Computed values

Task: estimate the rev-vdW-DF2 result for Janus SnSSe (space group P3m1).
Answer: volume per atom 25 Å^3/atom

Q: What does DFT-PBEsol give for hexagonal Na3Sb (space group P6_3/mmc) (+0.8% biaxial strain in the (0001) plane)?
A: The lowest optical-branch frequency at the BZ center (negative for an imaginary mode) is 43.54 1/cm.

Q: What does DFT-PBEsol give for a sheet of TaS2 (remark: without LO-TO splitting)?
A: The highest-frequency Γ mode without LO–TO splitting is 376 1/cm.

Task: estimate the DFT-PBE result for Sn2GeSiO8 (space group Cmm2) (+3% biaxial strain in the (010) plane).
Answer: volume per atom 11 Å^3/atom